Simulation summary

- InAl₂As₃ (I4̄m2), (100) facet, 4.1 Å thick film: HSE06@PBE calculated minimum direct energy gap 2.453 eV